solid Mg(C13H25N2)2 (C13H25N2 has SMILES CC(=CC(C)=NC(C)(C)C)[N-]C(C)(C)C), molecular crystal, space group P21/c, 4 formula units per primitive cell by rev-vdW-DF2 (remark: this method missed its lab check on differences between like compounds; this functional's sublimation energies depend on the pseudopotentials) => static energy of sublimation ΔE_sub, phonons and molecular vibrations excluded 148.6 kJ/mol, estimated sublimation enthalpy ΔH_sub at 298 K (static ΔE_sub − 2RT) 143.6 kJ/mol, E(unrelaxed isolated molecule) − E(crystal per molecule) 154.4 kJ/mol, negative of the intramolecular strain energy in the crystal -5.8 kJ/mol
solid Ru(C5H4Me)(CO)2Cl, molecular crystal, space group P21/c, 4 formula units per primitive cell by PBE0-D4//rev-vdW-DF2 (remark: the same calculation in rev-vdW-DF2 missed its lab check on differences between like compounds) => static energy of sublimation ΔE_sub, phonons and molecular vibrations excluded 97.9 kJ/mol, latent heat of sublimation at 298 K 92.6 kJ/mol, van der Waals (D4) contribution to the static-lattice sublimation energy 76.3 kJ/mol
sublimation Ga2(C7H17N2)2H4(s) → Ga2(C7H17N2)2H4(g) (C7H17N2 has SMILES CN(C)CC(C)(C)C[NH-]), molecular crystal, space group P21/c, 2 formula units per primitive cell by rev-vdW-DF2 (remark: this method missed its lab check on differences between like compounds; this functional's sublimation energies depend on the pseudopotentials) => static energy of sublimation ΔE_sub, phonons and molecular vibrations excluded 134.4 kJ/mol, estimated sublimation enthalpy ΔH_sub at 298 K (static ΔE_sub − 2RT) 129.4 kJ/mol, E(unrelaxed isolated molecule) − E(crystal per molecule) 139.7 kJ/mol, negative of the intramolecular strain energy in the crystal -5.4 kJ/mol
solid C8H12Si (SMILES C=C[Si](C=C)(C=C)C=C), molecular crystal, space group Pbca, 8 formula units per primitive cell by PBE0-D4//rev-vdW-DF2 (remark: the same calculation in rev-vdW-DF2 missed its lab check on differences between like compounds) => static energy of sublimation ΔE_sub, phonons and molecular vibrations excluded 65.2 kJ/mol, latent heat of sublimation at 298 K 60.6 kJ/mol, van der Waals (D4) contribution to the static-lattice sublimation energy 71.3 kJ/mol